{"formula": "SnS-type SnSiSSe monolayer in which Si and S sit on the upper side and Sn and Se on the lower side", "case": "lowest-energy structure from a 2×2 supercell search, polar-phase lattice, space group P1", "xc": "r²SCAN+rVV10", "remark": "not checked against measurements; the gap closes away from the polar form, so it's sensitive to the k-mesh; only roughly relaxed, and may have returned to the polar or another known form", "energy referenced to the polar state [meV per 4-atom cell]": -214.00}
{"formula": "beta-Ga2O3", "sg": "C2/m", "case": "Ir on Ga's site, octahedral Ga site, neutral", "xc": "DFT-r2SCAN", "on-site force constant of Ir along the softest direction [eV/Å²]": 33.1, "on-site force constant of Ir along the intermediate principal axis [eV/Å²]": 41.5, "on-site spring constant k_max of iridium in the direction of greatest stiffness [eV/Å²]": 43.6}
{"formula": "H interstitial in amorphous In-Sn-Zn-O (In:Sn:Zn = 4:1:1)", "case": "N = 150 atoms, sample 4", "xc": "r²SCAN + transition-state theory", "remark": "a learned potential made the glass; not checked against measurements", "H/D diffusivity ratio, DH/DD, at 100 °C": 1.6, "H/D diffusivity ratio, DH/DD, at 200 °C": 1.5, "H/D diffusivity ratio, DH/DD, at 300 °C": 1.4, "H/D diffusivity ratio, DH/DD, at 400 °C": 1.4}
{"formula": "a-In–Ga–Zn–O with cation ratio In:Ga:Zn = 2:3:1", "case": "Ga atom (bonded to 5 O; to 4 O without the defect; 3.99 Å from the defect) at an O vacancy (charge +2; the missing O was bonded to 1 In and 2 Ga; nearest metals Ga at 1.9 Å, Ga at 2.3 Å, In at 2.5 Å, In at 3.0 Å and Ga at 3.2 Å)", "xc": "DFT-r2SCAN", "remark": "such values missed their lab check; a learned potential made the glass", "quadrupole interaction constant C_Q of the ⁷¹Ga nucleus [MHz]": -21.3, "quadrupolar asymmetry parameter ηQ": 0.61}
{"formula": "alpha-quartz O2Si", "case": "C–vacancy complex (C_Si–V_O), total magnetic moment 1 μB for q = +1 and 0 μB for q = 0, metastable configuration at q = 0", "xc": "DFT-HSE06", "remark": "one charge is never the lowest (negative U); one vibration describes it poorly; such values missed their lab check", "electron–phonon coupling strength (Huang–Rhys factor) in charge state +1, from the geometry of charge state 0": 150, "effective harmonic phonon energy of the q = +1 potential energy curve in the +1/0 configuration coordinate diagram [meV]": 21, "electron–phonon coupling strength (Huang–Rhys factor) in charge state 0, from the geometry of charge state +1": 77, "effective harmonic phonon energy of the q = 0 potential energy curve in the +1/0 configuration coordinate diagram [meV]": 35, "photoluminescence linewidth at 0 K for recombination of a conduction-band electron with the defect in charge state +1 [eV]": 0.50}
{"formula": "hydroxylated monoclinic HfO2(-111) with 2.3 terminal and 2.3 bridging OH per nm²", "case": "ordered monolayer of the silanetriol C12H28O3Si (O-H* + R-Si(OH)3 → O-Si(OH)2R* + H2O, R = dodecyl), Γ = 4.58 molecules nm⁻², 2/cell", "xc": "optB88-vdW on rev-vdW-DF2 geometries", "remark": "not checked against measurements; the silanes aren't cross-linked", "grafting energy per molecule from the vapour onto the ungrafted surface (favourable when negative) [eV]": -2.37}
{"formula": "hydrolytic cleavage of the Si-O linkage of Si(CH2OH)(OH)2-OSiH3 in neutral water (cluster model, low-k film or silane monolayer)", "case": "extra explicit H2O: 3, medium: pure water, mechanism: associative", "xc": "ωB97M-V/SMD//B3LYP-D4", "remark": "this method missed its lab check", "electronic energy ΔE of the prereaction complex referenced to the free reactants [kJ mol⁻¹]": -44.9, "ΔE_elec of TS1 (Si–O formation, 2 H transfers) vs. separated reactants [kJ mol⁻¹]": 16.2, "Eel(adduct intermediate) − Eel(separated reactants) [kJ mol⁻¹]": 10.1, "electronic energy of TS2 (Si-O bond cleavage and H transfer) relative to the separated reactants [kJ mol⁻¹]": 19.3, "ΔE_elec of the product complex vs. separated reactants [kJ mol⁻¹]": -29.9}
{"formula": "uncovered (110) face of molybdenum", "case": "surface Mo atom (bonded to 10 Mo, and to W of the adsorbate; level with the adsorbate-free surface's top heavy atom) beside reacted W(NtBu)2(NMe2)2 (split into C10H24N3W (on Mo) and C2H6N (on Mo)), surface coverage 0.65 nm⁻²", "xc": "r²SCAN on r²SCAN+rVV10 geometries", "remark": "other products may be lower", "Bader charge on Mo in the ground state [e]": -0.03, "QTAIM charge of Mo in the presence of the core hole, including the hole's charge [e]": -0.54}
{"formula": "GaP (F-43m) at 6.25% Ge occupancy of the P site (1.5×10²¹ Ge atoms per cm³)", "case": "periodic neutral impurities, r2SCAN lattice of the undoped host, spin-orbit coupling neglected", "xc": "TASK on r²SCAN geometries", "remark": "the same calculation in HSE06 missed its lab check; the mass is rough, as the band is strongly mixed", "m*_opt (holes) [m0]": 0.450, "ħω_p [eV]": 2.17}
{"formula": "reaction NiCp(NO)* → Ni(cyclo[CCHCHCHCH])(NO)* + H* on Al/Ni-terminated NiAl(110) precovered with 22.4 Ni per nm²", "case": "surface cell area 0.94 nm²", "xc": "rev-vdW-DF2", "remark": "this method missed its lab check on clean surfaces' barriers; the surface itself rearranges; the layer rearranges into a higher form than its reference, and a lower one may exist; it binds differently on the clean surface", "transition-state destabilisation relative to the clean surface, both energies referenced to the gas (positive = less stable) [eV]": -2.06}
{"formula": "shorted Hf0.5Zr0.5O2-based FeCAP (Pca21 phase, (001) orientation) with CoSi2(001) electrodes terminated by silicon", "case": "8 cation planes thick, ordered alloy, fluorite-type CoSi2 strained to fit the film, abrupt single-domain model, polarization counted from cubic fluorite, with 1/2 O removed and 1/2 F added for each outermost cation at its top interface, polarized toward the top interface", "xc": "TASK on r²SCAN+rVV10 geometries", "remark": "not checked against measurements; the electrode is strained by up to 5.1%", "out-of-plane electric field Ez inside the film (negative if antiparallel to P) [MV/cm]": 1.7}
{"formula": "rhombohedral LaAlO3", "sg": "R-3c", "case": "vacancy of Al, net spin 3 μB at charge +2 and 2 μB at charge +1", "xc": "DFT-r2SCAN", "remark": "the same atoms are lower as another defect; the spin is unsure; such energies were too low in their lab check", "vertical transition energy for radiative electron capture, initial charge state +2 [eV]": 3.55, "vertical photoionization energy for hole emission from charge state +2 [eV]": 0.84}
{"formula": "a shorted capacitor of polar (Pca21) Hf0.5Zr0.5O2 (111) between Pt(111) electrodes", "case": "6 cation planes thick, ordered alloy, fcc Pt strained to fit the film, abrupt single-domain model, polarization counted from cubic fluorite, with 1/2 O added and 1/2 H added for each outermost cation at its top interface, polarized away from the top interface", "xc": "PBEsol on r²SCAN+rVV10 geometries", "remark": "not checked against measurements; an electrode reconstructed; an electrode reconstructed in the reference capacitor", "change in electron barrier height at the top interface relative to the stoichiometric interface [eV]": 0.48}
{"formula": "uncovered (110) face of tantalum", "case": "surface Ta atom (bonded to H and 10 Ta, and to C and Cl of the adsorbate; 0.1 Å above the adsorbate-free surface's top heavy atom) beside reacted AlMe2Cl (split into C2H5Al (on Ta), H (on Ta) and Cl (on Ta)), surface coverage 0.81 nm⁻²", "xc": "RPBE ΔSCF on r²SCAN+rVV10 geometries", "remark": "its lab check passed, but had no case like this; other products may be lower", "Ta 4f7/2 BE (vs. EF, one-point calibration to experiment) [eV]": 22.38, "binding energy offset of the tantalum 4f7/2 photoemission peak from the substrate's own peak [eV]": 0.82}
{"formula": "rutile TiO2", "sg": "P42/mnm", "case": "Os on Ti's site, net spin 3 μB at charge +1 and 2 μB at charge 0", "xc": "DD-r²SCAN", "remark": "the carrier changes its orbital on the way; depends on the cell's size; the host also self-traps holes; such barriers missed their lab check, and real ones can be far lower", "classical hole-capture energy barrier from the crossing of the configuration-coordinate curves, initial charge 0 [eV]": 0.61, "hole capture barrier from Marcus theory (initial charge state 0) [eV]": 0.68}
{"formula": "Si30B8O72 model of borosilicate glass with four B for every 15 Si", "case": "reaction Si-O + NH3 → Si-NH2 + H-O of one molecule with one Si-O bond, single site chosen for low TS energy, bond length: 1.62 Å, attacked Si coordination: 4 O, leaving O coordination: 1 B + 1 Si, bond angle at that O: 126°", "xc": "rev-vdW-DF2 on r²SCAN+rVV10 geometries", "remark": "the same calculation in r2SCAN+rVV10 missed its lab check on reaction energies; the glass is a bond-switching model; other bonds change too", "energy of reaction from the separated gas molecule and glass, negative when energetically favored [eV]": 0.26}
{"formula": "Mg_Ru in a-Ru70Ta30", "case": "site-averaged", "xc": "DFT-r2SCAN", "remark": "not checked against measurements; a learned potential made the glass", "substitutional energy with respect to bulk magnesium and bulk ruthenium [eV]": 0.72}
{"formula": "short-circuited VN(001)/PbTiO3(001)/VN(001) heterostructure with PbTiO3 in the tetragonal P4mm phase", "case": "16 cation planes thick, ending in TiO2 below and PbO above, rock-salt VN strained to fit the film, abrupt single-domain model, at the top electrode", "xc": "r²SCAN+rVV10", "remark": "this method missed its lab check; the electrode is strained by up to 5.3%; sensitive to spin; carriers spilled into the film in r2SCAN+rVV10, so barriers and fields reflect a pinned band edge, not the interface; electrons in the film probably pin an interface's barrier; sensitive to the k-mesh; includes any change in the interface's bonding", "change in electron Schottky barrier height on polarization reversal (P away from minus toward the electrode) [eV]": -0.06}
{"formula": "amorphous indium zinc oxide with an atomic In:Zn ratio of 1:1", "case": "O atom (neighbours In at 2.03 Å (which has 5 O), In at 2.12 Å (5 O), In at 2.20 Å (6 O); 2.98 Å from the defect) at interstitial H (charge -1; as H on metal; nearest metals In at 1.8 Å, Zn at 2.6 Å, In at 3.1 Å, Zn at 3.1 Å and Zn at 3.1 Å)", "xc": "HSE06 ΔSCF on r²SCAN geometries", "remark": "not checked against measurements; a learned potential made the glass; usually not the lowest form at this charge; without the cell's charged background, about 0.2 eV higher per unit of positive charge", "oxygen 1s core-level binding energy minus its mean value in the film without defects [eV]": -0.61}
{"formula": "Rh(acac)3* → Rh(acac)2* + acac* step on rhodium (111) bearing 5.7 adsorbed CO per nm²", "case": "1.57 nm² cell, acac: acetylacetonate", "xc": "rev-vdW-DF2", "remark": "this method missed its lab check on clean surfaces' barriers; the saddle has no imaginary mode on a rigid slab; any barrier to entering the layer is left out; DFT didn't follow the whole path", "ETS − E(gas-phase reactant) [eV]": -1.04}
{"formula": "rutile SnO2 with 3.1 substitutions per nm² (2 F for one O) on its originally clean (110) facet", "case": "1.29 nm² surface cell", "xc": "HSE06//r²SCAN+rVV10", "remark": "sensitive to the slab's thickness", "E_HOMO of the slab's top half (vs. vacuum level) [eV]": -9.93, "lowest empty level of the top half of the slab, measured from vacuum [eV]": -6.63}
{"formula": "the V vacancy on Si-terminated C40 VSi2(10-12)", "case": "ideal cut, lowest-energy termination", "xc": "RPBE", "remark": "the same calculation in r2SCAN missed its lab check on pure metals' adatoms; its lowest form is Si vacancy plus Si on V's site; a lower path may exist; uses lower magnetic states in which it wasn't relaxed; this ideal face wouldn't be stable in equilibrium", "activation energy for migration along [010] [eV]": 3.20, "sum of formation and migration energies for diffusion along [010], stoichiometric composition at 300 °C [eV]": 4.19, "transition-state energy above the lowest-lying metastable state on the migration path along [010] [eV]": 2.88, "migration barrier perpendicular to [010] [eV]": 3.19, "Arrhenius activation energy for diffusion (formation + migration) at right angles to [010], stoichiometric material at 300 °C [eV]": 4.18, "diffusion barrier across [010] measured from the lowest-energy metastable state on the pathway [eV]": 2.80}
{"formula": "adsorbed PF decomposing to F* and P* on Ni/Si-terminated NiSi(010) in the b < a < c setting", "xc": "harmonic transition-state theory on r²SCAN+rVV10//rev-vdW-DF2", "remark": "the same calculation in rev-vdW-DF2 missed its lab check on barriers", "log₁₀ of the forward rate constant kf (s⁻¹) at 200 °C": 3.3, "log₁₀ of the forward rate constant kf (s⁻¹) at 300 °C": 4.9, "log₁₀ of the forward rate constant kf (s⁻¹) at 400 °C": 6.1, "log₁₀(k_−1/s⁻¹), reverse step, per site with θ = 1 for each reacting adsorbate, T = 300 °C": -8.3}
{"formula": "unsupported 8-cation-layer Hf0.5Zr0.5O2 (112) slab cleaved from the tetragonal P42/nmc phase", "case": "cations ordered in alternating Hf and Zr planes, 5 H2O added to each face of the 37 Å² surface cell, Miller indices for a 3.6 × 3.6 × 5.2 Å cell", "xc": "LDA on r²SCAN+rVV10 geometries", "remark": "the same calculation in r2SCAN+rVV10 missed its lab check; it may have no barrier to the lower form; only metastable", "surface energy γ (mean of both faces, relative to the crystal and free H2O at 0 K) [J/m^2]": -1.4}
{"formula": "amorphous gallium zinc oxide with an atomic Ga:Zn ratio of 1:1", "case": "Ga atom (with a share of the trapped electrons; neighbours O at 1.84, 1.91 and 2.04 Å; nearest metal Zn at 2.41 Å; 4.08 Å from the defect) at interstitial H (charge -1; as a hydroxyl; nearest metals Zn at 2.2 Å, Ga at 2.5 Å, Zn at 2.5 Å, Zn at 2.7 Å and Ga at 3.0 Å)", "xc": "HSE06 ΔSCF on r²SCAN geometries", "remark": "not checked against measurements; a learned potential made the glass; metals trap two of the electrons; without the cell's charged background, about 0.2 eV higher per unit of positive charge", "gallium 2p core-level binding energy minus its mean value in the film without defects [eV]": -1.17}
{"formula": "Nb substituting for Rh at the Σ3 (112)[1-10] symmetric tilt grain boundary in RhAl with the CsCl structure", "case": "one segregated atom for every 0.87 nm² of boundary", "xc": "DFT-r2SCAN", "remark": "not checked against measurements", "Rice-Wang ΔW_sep per solute, no solute migration to a better surface site after cleavage (< 0 embrittling) [eV]": 0.36, "solute-induced change in work of separation, without solute migration to a more stable surface site [J/m^2]": 0.07, "surface segregation energy from a substitutional site in bulk RhAl, solute left at its as-cleaved site (negative if bound) [eV]": -0.60}
{"formula": "CaMgSi2O6 glass", "case": "reaction Si-O + HF → Si-F + H-O of one molecule with one Si-O bond, min. found across such bonds", "xc": "PBE0-D3(BJ) on r²SCAN+rVV10 geometries", "remark": "barely checked against measurements; a learned potential made the glass; probably about 0.2 eV too low, to judge by coupled cluster on molecules; the search is unsure in glasses with a metal; the molecule may have easier ways to react; the attacked bond doesn't fully break", "ETS (vs. free gas + empty glass) [eV]": -0.33}
{"formula": "neutral Zr–O bond hydrolysis in Zr(OH)3–OZr(OH)3 (ZrO2 cluster model) in water", "case": "no explicit water beyond the model, etchant concentration 1 mol·L⁻¹, hydrolysis mechanism", "xc": "PBE0-D3(BJ)/SMD//B3LYP-D4", "remark": "this method missed its lab check; the metal has fewer neighbors than in many solids, so may react far more easily than its film; the metal may hold too few waters; ωB97M-V's barriers on metals are below measured ones; forms with a further bridge, which can be much lower, were left out", "effective activation Gibbs energy at 25 °C (maximum rise above the lowest preceding minimum, reactants included) [kJ mol⁻¹]": 52.9, "log10(k_Eyring/s⁻¹) per bond at 25 °C in pure water": 3.5}
{"formula": "amorphous Ga-Zn oxide (Ga:Zn = 1:5)", "case": "Zn atom (bonded to 4 O at 1.94 to 2.13 Å) (the higher in coupling of 2 such), defect-free, quenched sample 3", "xc": "LAK on r²SCAN geometries", "remark": "such values missed their lab check; a learned potential made the glass", "QCC C_Q for Zn-67 [MHz]": 39.9}
{"formula": "N diffusion in bulk fcc Ag", "xc": "RPBE", "remark": "the same calculation in r2SCAN missed its lab check", "excess energy of N on a substitutional site over the most favorable N configuration there [eV]": 0.52, "E(N_i) − E(most stable N state there) [eV]": 0.00}
{"formula": "N vacancy complexed with added hydrogen near the interface of a Si2N2O film with its Si(001) substrate", "case": "Si side of interface 1, d = 0.2 Å", "xc": "DFT-HSE06", "remark": "one site in one model", "total spin moment in charge state +1 [μ_B]": 1, "nearest-neighbour distance of the H atom (H–Si), q = +1 [angstrom]": 1.569, "q_IAO(H), charge state +1 [e]": -0.18, "maximum Hirshfeld spin moment on a single atom (Si), charge state +1 [μ_B]": 0.48}
{"formula": "amorphous Ga-Zn oxide (Ga:Zn = 5:1)", "case": "O atom (bonded to 3 Ga at 1.79 to 1.93 Å), defect-free, quenched sample 8", "xc": "LAK on r²SCAN geometries", "remark": "such values missed their lab check; a learned potential made the glass", "¹⁷O quadrupolar coupling constant C_Q [MHz]": 4.94}